First-principles data

[PBEsol] SnGeTe₄, two-dimensional structure (remark: doubtful): work function = 5.00 eV
[PET-MAD-S 1.6 (machine-learned potential)] Ta2TiC3 (P-3m1), (10-10) surface, 8.1 Å film: surface energy σ = 4.04 J/m^2
[PBE+D3(BJ)] Zr₃SnS₈ (zirconium tin sulfide) (P3̄m1, No. 164), two-dimensional structure, 3 ML (remark: doubtful): density of states within about 0.2 eV of the Fermi energy = 0.078 states/eV per atom
[PW91] Pb3SnSeTe3 (P4/mmm), Sb substituting for Pb (next to 1 Se and 5 Te), 1 in 12 (remark: doubtful: it includes the strain energy of another functional's geometry): substitution energy E_sub = 1.01 eV